Al on the Mo site at the tetragonal MoSi2(110)/TiN(001) coincidence interface, one solute atom per 1.06 nm², matched at 6:12 surface cells, rotated by 1.7°, TiN strained by 2.7% and -3.8% by RPBE (remark: not checked against measurements; an idealized interface, with no sites tried inside the TiN; a lower, rearranged form isn't counted) -> minimum segregation energy over all sites, relative to a substitutional site in bulk MoSi2 (negative if bound) -2.09 eV